{"compound": "zircon-type ZrSiO4", "system": "F_O–La_Zr, charge -1, spin 1/2, about Cs symmetry, nucleus: F with 1 Si at 1.65 Å, 1 Zr at 2.38 Å and 1 La at 2.54 Å, part of the defect, 2.38 Å from the atom with the most spin", "method": "HSE06", "remark": "this charge is never the stable one; in a test radical the isotropic part was over 25% off the all-electron value", "principal fluorine-19 hyperfine coupling closest to zero [MHz]": 13.7, "middle-magnitude ¹⁹F HFC tensor principal component [MHz]": -18.4, "largest-magnitude principal value of the ¹⁹F hyperfine tensor [MHz]": -23.6, "A_FC^core(¹⁹F) [MHz]": -6.01}